Simulation summary

[r2SCAN+SOC] Aurivillius-phase CaBi2Ta2O9 (Cmc2_1): magnitude of the valence-band spin splitting = 8 meV, conduction-band spin splitting = 48 meV, coefficient α of the linear-in-k spin splitting in the conduction band = 0.52 eV Å
[r2SCAN] Ba2CuWO6 (I4/mmm): n-type DOS effective mass = 8.6 mₑ, NC (300 K) = 6.4e+20 cm^-3, energy offset of the next same-spin conduction band = 1.56 eV, hole effective mass = 1.9 mₑ, hole DOS effective mass = 7.9 mₑ, VB effective density of states at room temperature = 5.6e+20 cm^-3
[r2SCAN+rVV10] C22H20N2O8 (P-1): electron effective mass m* = 5.00 mₑ
[r2SCAN+rVV10 shifted to the HSE06 gap] C12H28Cl2CuN4O2 (P-1): refractive index extrapolated to infinite wavelength = 1.64, optical permittivity ε_opt = 2.70, optical constant n at 589 nm = 1.66, birefringence in the long-wavelength limit = 0.055, birefringence Δn at 589 nm = 0.064, Abbe number = 40
[r2SCAN+rVV10 shifted to the HSE06 gap] CsAsS2 (C2/c): refractive index extrapolated to infinite wavelength = 2.27, optical permittivity ε_opt = 5.16, optical constant n at 589 nm = 2.48, birefringence in the long-wavelength limit = 0.746, birefringence Δn at 589 nm = 1.062, E_onset (direct absorption, α = 1/μm) = 2.78 eV
[r2SCAN+U] Na2CoGa2O6 (C2/m): calculated band-gap energy = 1.99 eV
[r2SCAN] Ni2Pd6Cu (Fmmm): magnetic moment per atom = 0.41 μ_B/atom
[r2SCAN+U] Na2NiCrF7 (Imma): mean local plus induced spin moment per Ni atom = 2 μ_B, mean local plus induced spin moment per Cr atom = 3 μ_B
[r2SCAN] CeFeSi-type GdTiGe: small-sphere absorption in water over the 400–700 nm range = 14 μm²/μm³, small-sphere absorption in water over the 700–1350 nm range = 5.3 μm²/μm³
[r2SCAN+rVV10] SrGaAlSe4 (P4/nbm): pressure coefficient of the band gap dE_g/dP = -6.4 meV/GPa, calculated band gap volume deformation potential = 0.23 eV, calculated rate of change of the minimum vertical gap with the natural logarithm of volume = -0.46 eV, bulk modulus (K) = 35.2 GPa
[r2SCAN] Sc2RuGa3 (P63/mmc): magnetic moment per atom = 0.08 μ_B/atom
[r2SCAN] C14H15N3 (P-1): band gap Eg neglecting spin-orbit coupling (r2SCAN) = 1.23 eV
[r2SCAN+SOC] Fe3NiRh12 (P4/mmm): orbital magnetic moment of nickel with spins along c = 0.061 μ_B, orbital moment of Ni for a-axis magnetisation = 0.068 μ_B
[r2SCAN] PdAuZn4 (C2/m): calculated band-gap energy (incl. SOC) = 0.00 eV
[r2SCAN] Pd4Ag3Zn (I4/mmm): magnitude of e²qQ/h at the Zn site = 0.865 MHz, position of the highest-frequency peak in the zinc NQR spectrum = 0.260 MHz
[r2SCAN] AuSi (C2/m): density of states at the Fermi level = 0.079 per eV per atom